r²SCAN gives a Zn atom (neighbours O at 1.95, 2.00, 2.00 and 2.08 Å; nearest metal In at 2.97 Å; 2.24 Å from the defect) at an O vacancy (charge +1; the missing O was bonded to 2 In, 1 Ga and 1 Zn; nearest metals Zn at 2.2 Å, In at 2.3 Å, In at 2.3 Å, Ga at 2.5 Å and Zn at 3.3 Å) in amorphous InGaZnO4 (remark: a learned potential made the glass; the structure isn't a minimum in HSE06; it may ionize in a larger cell; this form is never the stable one in HSE06) a s-orbital spin population in the atom's PAW sphere of 0.006 electrons, a p spin population ρp inside the atom's PAW sphere of 0.008 electrons and a d-projected spin population within the atomic PAW sphere of 0.012 electrons.